Computed values

compound	symmetry	system	functional	DOS within ~0.4 eV of E<sub>F</sub> [states/eV per atom]
barium lanthanum selenide BaLa<sub>2</sub>Se<sub>3</sub>	P-3m1	V<sub>Se</sub>[0] (next to 3 Ba and 3 La), 24 atoms/cell	r2SCAN+D4	0.518